Computed values

crystal	space group	system	theory	¹⁴N Fermi contact hyperfine constant [MHz]	dipolar hyperfine coupling T of ¹⁴N (A∥ = A_iso + 2T) [MHz]	¹⁴N nuclear quadrupole coupling constant [MHz]	electric field gradient asymmetry parameter	atomic spin population (Voronoi partitioning) [electrons]	atomic s spin population ρs (PAW sphere) [electrons]
wurtzite aluminum nitride	P6_3mc	Be-Ti pair (Be_{Al}–Ti_{Al}), charge +1, spin 1/2, about Cs symmetry, nucleus: N with 4 Al at 1.89 Å, 2.89 Å from the atom with the most spin	HSE06 hybrid DFT	3.55	2.53	0.22	0.26	0.043	0.002